Simulation summary

compound  space group  system  theory  result
BaBiLaO₆Sr  Pc, monoclinic  -  r2SCAN meta-GGA  √⟨u²⟩ per Cartesian component for Ba at 0 K 0.038 Å; √⟨u²⟩ per Cartesian component for Sr at 0 K 0.038 Å; √⟨u²⟩ per Cartesian component for La at 0 K 0.036 Å; √⟨u²⟩ per Cartesian component for Bi at 0 K 0.027 Å; √⟨u²⟩ per Cartesian component for O at 0 K 0.063 Å
Ge₂H₂Na₂O₈Sn  P1̄, triclinic  negative charge carriers (e⁻)  HSE06 with spin–orbit coupling  thermopower at 300 K for a doping level of 1e+18 cm⁻³ -380 μV/K; thermopower at 300 K for a doping level of 1e+19 cm⁻³ -192 μV/K; thermopower at 300 K for a doping level of 1e+20 cm⁻³ -58 μV/K
AsMnRb  P4/nmm, tetragonal  -  r2SCAN+rVV10  average second-order on-site IFC of Rb atoms 38 N/m; average second-order on-site IFC of Mn atoms 92 N/m; average second-order on-site IFC of As atoms 103 N/m
Cs₂Cu₃F₁₂Ir  R3̄m, rhombohedral  -  r2SCAN meta-GGA  NN Cu–F separation 1.89 Å; NN Ir–F separation 1.95 Å; NN Cs–F separation 3.11 Å
CaLiPb  P6̄m2, hexagonal  -  PBEsol with spin–orbit coupling  energy of the highest-frequency phonon mode 44 meV
AgCr₄MgSe₈  F4̄3m, cubic  -  r2SCAN meta-GGA  average second-order on-site IFC of Ag atoms 74 N/m; average second-order on-site IFC of Mg atoms 93 N/m; average second-order on-site IFC of Cr atoms 142 N/m; average second-order on-site IFC of Se atoms 122 N/m
BaCuO₅Y₂  Pnma, orthorhombic  at 600 K  r2SCAN meta-GGA  frequency at 50% cumulative lattice thermal conductivity 56 cm⁻¹; frequency at 90% cumulative lattice thermal conductivity 210 cm⁻¹
AgO₁₃Sb₅  Cmcm, orthorhombic  at 300 K  r2SCAN meta-GGA  κ_lat (a axis) 4.1 W/m-K; lattice thermal conductivity along [010] 3.0 W/m-K; lattice thermal conductivity along the c axis 2.2 W/m-K